monoclinic Cs24Pr7ScO24 (Cm, #8) by r2SCAN0 (remark: 4f moments left out) => net magnetic moment 0.00 μB/atom